First-principles data

At the r2SCAN+rVV10 level, Ti3SnS8 [P-3m1, No. 164] shows a density of states within about 0.4 eV of the Fermi level of 0.119 states/eV per atom. At the r2SCAN+rVV10 level, a neutral O interstitial in CSi3 [Pm] (24-atom cell) shows a density of states within about 0.4 eV of the Fermi level of 0.147 states/eV per atom.